free-standing (011) slab of polar orthorhombic (Pca21) HfO₂ with 8 cation layers, polarization along c, NH substituted for O on both surfaces, 3 per surface per 37 Å² cell
functional: PBEsol on r2SCAN+rVV10 geometries
remark: not checked against measurements; includes the effect of the field from its faces' net charge; rough, as the bare film leaves this phase
substitution energy relative to the clean slab, per O replaced by NH, with NH₃ as reactant and H₂O as by-product (negative if exothermic): 1.173 eV

a free-standing (011) film of 8 cation layers cut from polar orthorhombic (Pca21) ZrO2, polar axis c, with 2 × (OH⁻ added on the positive face and H⁺ added on the negative face) per 38 Å² cell
functional: r2SCAN on r2SCAN+rVV10 geometries
remark: not checked against measurements; includes the effect of the field from its faces' net charge; rough, as the bare film leaves this phase
E(products) − E(reactants) per pair of charges put on the faces when the bare slab takes up H₂O: -0.760 eV

free-standing (011) slab of polar orthorhombic (Pca21) Hf₀.₅Zr₀.₅O₂ with 8 cation layers, polarization along the c axis, alternating Hf/Zr layers, OH⁻ added to the positive side and H⁺ to the negative side, 1 of each per 37 Å² surface cell
functional: r2SCAN+rVV10
remark: not checked against measurements; rough, as the bare film leaves this phase
E(products) − E(reactants) per pair of charges put on the faces when the bare slab takes up H₂O: -1.334 eV